First-principles data

## Sb4As2PNF2 in #8
DFT (PBE) results
mean separation ⟨d⟩ between phosphorus and its 3 closest neighbors: 2.583 Å
mean separation ⟨d⟩ between nitrogen and its 3 closest neighbors: 2.174 Å